formula  space group  case  method  remark  result
IGZO  P2/m, monoclinic  tin-vacancy pair (Sn_In–Va_In), Ga and Zn ordered in rows, charge -1, spin 1/2, on the In site with 6 O at a mean 2.19 Å and the In site with 6 O at a mean 2.19 Å, about C1 symmetry, nucleus: In with 6 O at 2.09 to 2.27 Å, 2.23 Å from the atom with the most spin  HSE  the isotropic part lacks core polarization  isotropic ¹¹⁵In hyperfine coupling a -75.6 MHz; axial ¹¹⁵In hyperfine coupling b (A∥ = a + 2b) -2.14 MHz
near-interface O vacancy with incorporated H in the Al2O3/Si(001) stack  -  0.2 Å into the amorphous Al2O3 from interface 1, the upper (001) face of Si against Al2O3  HISS  one site in one model; a metastable level in HSE06; the same calculation in HSE06 missed its lab check  transition level above valence band of Si (+1/0) 1.30 eV